Calculated properties

formula & system & functional & magnetic moment within the Ta's atomic spheres (at 185.53 fs) [μB] & magnetic moment within the Ta's atomic spheres (at 233.53 fs) [μB] & magnetic moment within the Ta's atomic spheres (at 293.53 fs) [μB] \\
\hline
clean Ta(100) & recoil ejection of Ta from the surface, one recoil event of 9.841 eV, momentum normal to the surface and toward the vacuum, outermost Ta held to the surface by 9 Ta–Ta bonds, 0.87 nm² cell at 0 K & r²SCAN molecular dynamics & 2.18 & 2.15 & 2.77 \\